monoclinic LaCeCu2O2Te2 in No. 6 by r²SCAN -> energy separation between the spin-up and spin-down valence band maxima 0.46 eV, opposite-spin conduction band edge above the CBM 0.43 eV
orthorhombic Pu2N2F7 in No. 65 by r²SCAN+rVV10 -> energy separation between the spin-up and spin-down valence band maxima 4.09 eV, opposite-spin conduction band edge above the CBM 1.63 eV
BaRuV2O8 in C2/m by r²SCAN -> energy separation between the spin-up and spin-down valence band maxima 0.59 eV, opposite-spin conduction band edge above the CBM 1.33 eV
rhombohedral K3NpPu3S8 in No. 166 by r²SCAN+rVV10 -> energy separation between the spin-up and spin-down valence band maxima 1.84 eV, opposite-spin conduction band edge above the CBM 0.90 eV
monoclinic Co3Cr3Te2O16 in No. 8 by r²SCAN+U -> energy separation between the spin-up and spin-down valence band maxima 0.61 eV, opposite-spin conduction band edge above the CBM 1.36 eV
trigonal Pu2(CN2)N2 in No. 164 by r²SCAN -> energy separation between the spin-up and spin-down valence band maxima 0.71 eV, opposite-spin conduction band edge above the CBM 1.12 eV
CuNpBr6 in C2 by r²SCAN+U+rVV10 -> energy separation between the spin-up and spin-down valence band maxima 0.40 eV, opposite-spin conduction band edge above the CBM 1.90 eV